Calculated properties

With CCSD(T)//ωB97X-D3(BJ), we obtain for the gas-phase dissociation CdMe2 → CdMe + CH3 (remark: not checked against measurements) a dissociation energy at 0 K of 2.67 eV.
With r²SCAN on r²SCAN+rVV10 geometries, we obtain for an unsupported (-101) nanosheet comprising 8 cationic layers of m-Hf0.5Zr0.5O2 (P21/c) (Hf and Zr in alternate planes, with 1 × (O added as a peroxide) on each face per 35 Å² cell) (remark: not checked against measurements) a γ_surf (mean of both faces, relative to the crystal and free O2 at 0 K) of 1.6 J/m², a ΔE vs. bulk m-phase (P21/c) and free O2 at 0 K of 434.9 meV per cation, a chemisorption energy per O from O2 as a peroxo species on the bare film (negative when favoured) of 0.138 eV and a size of the vacuum-level shift from one face to the other of 1.18 eV.
Calculations on 3C-SiC (F-43m) with As on 6.25% of the Si sites (3.0×10²¹ cm⁻³) (periodic array of neutral dopants, at the undoped r2SCAN lattice, no spin-orbit coupling) with TASK on r²SCAN geometries (remark: the same calculation in HSE06 missed its lab check) yield an E_F − E_VBM of 2.937 eV, an electron effective mass from the plasma frequency of 0.396 m₀ and an unscreened plasma energy ħω_p of 3.25 eV.
With r²SCAN+rVV10, we obtain for single Au atom on free-standing ML h-BN with an B-rich 5-7 tilt grain boundary (B-B bonds, misorientation 21.8°) (where it lands from below) (remark: this method missed its lab check) a h above the central plane of the sheet of -2.20 Å.
With HSE06 on r²SCAN geometries, we obtain for an O atom (bonded to 1 In, 1 Ga and 1 Zn; to 2 In, 1 Ga and 1 Zn without the defect; 3.10 Å from the defect) at an O vacancy (charge +2; the missing O was bonded to 1 In, 1 Ga and 1 Zn; nearest metals Zn at 2.1 Å, In at 2.5 Å, Ga at 3.0 Å, Ga at 3.1 Å and Ga at 3.5 Å) in amorphous phase of InGaZnO4 (270 K/ps quench) (remark: such values missed their lab check; a learned potential made the glass) an oxygen-17 quadrupolar coupling C_Q of 6.07 MHz.
With ωB97M-V//ωB97X-D3(BJ), we obtain for the gas-phase dissociation GaBr3(PMe3)⁺ → GaBr3 + PMe3⁺ (remark: not checked against measurements) an energy of dissociation at 0 K of 0.32 eV.
With RPBE at r²SCAN's lattice, we obtain for a H–vacancy defect pair (H_i–V_Si) in sinoite (Si2N2O) (charge -3, C1 symmetry) a bond length r(H–O) in the defect centre of 1.013 Å and a H···N distance from the defect H atom to the nearest acceptor it points toward of 1.81 Å.
With r²SCAN-D4/SMD//B3LYP-D4 with no outer waters, we obtain for the aqueous conversion of [Pb(C3H4N2)(H2O)4]²⁺ (roughly square pyramidal, singlet, ligand bound by 1 ring N, protonated at ring N) to [Pb(C3H4N2)(H2O)2]²⁺ (trigonal pyramidal, singlet, ligand bound by 1 ring N, protonated at ring N) (balanced by liquid water; ligand, in any protonation state: pyrazole) (remark: not checked against measurements) a change in standard Gibbs free energy at 25 °C of 2.9 kJ mol⁻¹.
Calculations on gaseous TaO(OH)3 (name: trihydroxooxotantalum) with binary-encounter-Bethe (BEB) theory on Hartree-Fock orbitals with an ωB97M-V threshold (remark: not checked against measurements; Hartree-Fock's electronic state may differ from DFT's) yield a total cross section for ionization by electron impact at 12 eV of 0.0581 Å², a total cross section for ionization by electron impact at 15 eV of 0.629 Å², a total cross section for ionization by electron impact at 20 eV of 2.51 Å², a total cross section for ionization by electron impact at 30 eV of 5.73 Å², a total cross section for ionization by electron impact at 50 eV of 8.81 Å² and a total cross section for ionization by electron impact at 70 eV of 9.96 Å².
With ωB97M-V/C-PCM//B3LYP-D4, we obtain for the aqueous reaction H2O + SiH2Br(SiH3) → HBr + SiH2(OH)(SiH3) (undissociated molecules at 1 mol/L in pure water, no explicit solvent) (remark: checked against only a few measurements) a change in Gibbs energy on reaction at 25 °C of 5.1 kJ mol⁻¹.
With r²SCAN+rVV10, we obtain for an N atom (in C8H25N4Sn; bonded to 2 C and Sn; accepting an H bond from O) of reacted Sn(NMe2)4 (turned into C8H25N4Sn (with H from the slab, on Hf and O)) on amorphous HfO2 with 6.7 OH per nm² (coverage 0.84 per nm²) (remark: one small patch, and a learned potential made the glass; other products may be lower) a shortest N–C bond of 1.45 Å, a maximum bond distance r_max(N–C) of 1.46 Å, a r(N-Sn) of 2.15 Å, a H-to-acceptor distance in the hydrogen bond received from oxygen of 1.89 Å and a z coordinate relative to the highest non-hydrogen atom of the slab without adsorbate of 0.5 Å.
Calculations on Co at the Ru/Ti coincidence interface (Ru(0001) ∥ Ti(0001)) (most stable interstitial site, one solute atom per 1.01 nm², matched at 16:13 surface cells, rotated by 13.9°, Ti strained by 2.2% and 2.2%) with r2SCAN (remark: not checked against measurements; an idealized interface, with no sites tried inside the Ti) yield a segregation energy relative to a substitutional site in bulk Ru (negative = favorable segregation) of -0.30 eV.